DFT results

r2SCAN+rVV10 predicts that the band of the antisymmetric N-C stretch of CH3 bonded to N (mixed with the rock of CH3 bonded to N; bend of OH bonded to Si; the lower in wavenumber of 2 such; one mode per cell) at the reacting site before the step O-Hf(C5H5)(NMe2)2* → O-HfH(C5H5)(NMe2)* + MeN=CH2 (earlier: HfCp(NMe2)3 binds at O-H and loses NMe2 as HNMe2) on (101)-oriented alpha-cristobalite SiO<sub>2</sub> with 4.9 Q3 Si-OH surface sites per nm² (1.6 nm² supercell) has an average interatomic distance in the bonds that stretch of 1.462 Å, a Cartesian IFC between the bonded atoms in the bond direction of 19.1 eV/Å² and a portion of the band attributable to the stated motion of 34 %.
rev-vdW-DF2 gives the band of the Si-B stretch of BH2 bonded to two Si (mixed with the motion of the slab's own bonds; the lower in wavenumber of 2 such; one mode per cell) at the reacting site after the step BH3(g) + H* → BH2* + H2(g) (at a surface Si atom) on H-capped (001) face of silicon with 2×1 periodicity (2.4 nm² supercell) (remark: the product may have lower forms) an average interatomic distance in the bonds that stretch of 2.095 Å.
GGA-PBEsol gives the band of the N-H stretch of weakly hydrogen-bonded NH bonded to two Si (one mode per cell) at the reacting site after the step N-H* + Si(nPr)Cl3 → N-Si(nPr)Cl2* + HCl on β-Si3N4(0001) with 6.0 NH2 and 6.0 NH per nm² (1.5 nm² cell) (remark: the product may have lower forms) an average interatomic distance in the bonds that stretch of 1.031 Å.